DFT results

DFT-PBEsol run on monoclinic Sc₃YB₂N₆ (#8), ε_biax = -3% in the (100) plane, all other strains zero finished: average distance from each atom to its closest neighbor = 1.666 Å, minimum distance from B to its nearest neighbors = 1.320 Å, maximum first-shell B–neighbour separation r_max = 1.352 Å
DFT-PBEsol run on orthorhombic FeCoPtNi (#47), ε_biax = +2% in the (001) plane, all other strains zero finished: average distance from each atom to its closest neighbor = 2.599 Å, minimum distance from Fe to its nearest neighbors = 2.599 Å, maximum first-shell Fe–neighbour separation r_max = 2.610 Å
DFT-PBEsol run on orthorhombic ordered Hf₀.₇₅Zr₀.₂₅O₂ (#38), +3% strain along [001], no Poisson relaxation finished: average distance from each atom to its closest neighbor = 2.051 Å, minimum distance from Zr to its nearest neighbors = 2.062 Å, maximum first-shell Zr–neighbour separation r_max = 2.066 Å
DFT-PBEsol run on PbSi5N8 (F-43m), on the lattice of GeSi5N8 finished: average distance from each atom to its closest neighbor = 1.812 Å, mean bond length between the Pb site and its 4 nearest neighbours = 1.962 Å
DFT-PBE run on PdCd3 (Pm-3m), on the lattice of PdAu3 finished: average distance from each atom to its closest neighbor = 2.899 Å, mean bond length between the Cd site and its 12 nearest neighbours = 2.899 Å
DFT-PBEsol run on Al2PAs (R3m), +3.6% shear strain between [0001] and [1-100] finished: average distance from each atom to its closest neighbor = 2.390 Å, minimum distance from P to its nearest neighbors = 2.371 Å, maximum first-shell P–neighbour separation r_max = 2.407 Å
DFT-PBE run on hexagonal ordered Pt₂Ge₁.₅Si₁.₅ (#187), +3% strain along [112̄0], no Poisson relaxation finished: average distance from each atom to its closest neighbor = 2.548 Å, minimum distance from Pt to its nearest neighbors = 2.496 Å, maximum first-shell Pt–neighbour separation r_max = 2.802 Å
DFT-PBEsol run on tetragonal ordered In₀.₅Al₀.₅Sb (#122), ε_biax = +3% in the (001) plane, all other strains zero finished: average distance from each atom to its closest neighbor = 2.763 Å, minimum distance from Al to its nearest neighbors = 2.726 Å, maximum first-shell Al–neighbour separation r_max = 2.726 Å